DFT results

the reaction N2H4* → 2 NH2* on Mo(110) precovered with 7.1 F per nm², 1.12 nm² cell by harmonic transition-state theory on optB88-vdW//rev-vdW-DF2 (remark: the same calculation in rev-vdW-DF2 missed its lab check on clean surfaces' barriers; the layer rearranges into a higher form than its reference, and a lower one may exist; any barrier to entering the layer is left out) -> log₁₀ of the reaction probability per gas-surface collision at 300 °C, without blocking by the layer 0.0
the reaction NH3* → NH2* + H* on Ru(0001) precovered with 11.8 O per nm², 1.02 nm² cell by harmonic transition-state theory on rev-vdW-DF2 (remark: this method missed its lab check on clean surfaces' barriers; any barrier to entering the layer is left out) -> log₁₀ of the reaction probability per gas-surface collision at 300 °C, without blocking by the layer -4.2